Computed values

1. Ru₃W in Pmmn: HSE calculated band gap 0.00 eV
2. SrCu(SO4)2 in P-1: r2SCAN+U n(Cu 3d) per atom summed over filled states 9.2, occupied Cu 3d band center relative to the valence band maximum -3.15 eV, n(S 3p) per atom summed over filled states 1.2, occupied S 3p band center relative to the valence band maximum -6.28 eV, n(O 2p) per atom summed over filled states 4.9, occupied O 2p band center relative to the valence band maximum -3.06 eV
3. Sn₂Ac₂O₇ in Fd-3m, 119Sn Mössbauer spectrum: r²SCAN δ(Sn) relative to CaSnO₃ or SnO₂ 0.16 mm/s, QS(Sn) -0.28 mm/s, principal component of the electric field gradient at the tin site 3.36 ×10²¹ V/m², η of the EFG at Sn 0.00
4. BaI₂F₈ in I-4: r²SCAN formation energy from the elements -2.20 eV/atom
5. Ga₃Ni₂Zr in P6/mmm: r²SCAN shear modulus 86.5 GPa, elastic modulus (E) 219 GPa, Poisson's ratio 0.26, density 8.05 g/cm3, modulus of hydrostatic compression 153 GPa, universal anisotropic index 0.09
6. CuNiIrS4 in Imma: r²SCAN formation energy from the elements -0.48 eV/atom
7. PbTl₆Br₈ in R-3: r2SCAN+rVV10 shifted to the HSE06 gap refractive index in the long-wavelength limit 2.22, ε∞ 4.93, real part of the complex refractive index at 589 nm 2.34, optical anisotropy Δn in the long-wavelength limit 0.007, refractive-index anisotropy at 589 nm 0.014, νd 13
8. Ni₅YGe₃ in Pnma: r²SCAN ⟨V_Bader⟩(Y) 14.3 Å^3, ⟨V_Bader⟩(Ni) 12.6 Å^3, ⟨V_Bader⟩(Ge) 15.3 Å^3
9. MgYKBr₆ in P-31c: r2SCAN+rVV10 electron band mass 2.90 m₀
10. CuAuTe4 in P2/c: r2SCAN+rVV10 ρλ along the worst axis 301 ×10⁻¹⁶ Ω m²
11. Cu₃NbP₄O₁₆ in Pm: r²SCAN DOS(EF) 0.087 per eV per atom
12. CsF5 in P63/mmc: r²SCAN electron band mass 4.60 m₀